{"formula": "monoclinic Na2AuCoO4 (sodium gold cobalt oxide)", "sg": "Cm, No. 8", "case": "biaxial ε_∥ = -0.75%, (100) plane", "xc": "OFR2", "total magnetic moment per atom [μB per atom]": 0.00}
{"formula": "tetragonal Y4Fe4B3C", "sg": "I4mm, No. 107", "xc": "PBEsol", "remark": "doubtful: it relaxed to a cell whose proportions differ from the given one's by over 8%", "total magnetic moment per atom [μB per atom]": 0.18}
{"formula": "monoclinic Hf2Zr2TiCrN6", "sg": "C2, No. 5", "xc": "PBEsol", "remark": "not the ground state", "total magnetic moment per atom [μB per atom]": 0.22}
{"formula": "beta-TiBr3", "sg": "P63/mcm", "xc": "r2SCAN+D3(BJ)", "remark": "doubtful: the k-mesh, or the interpolation on it, may be too coarse", "total magnetic moment per atom [μB per atom]": 0.04}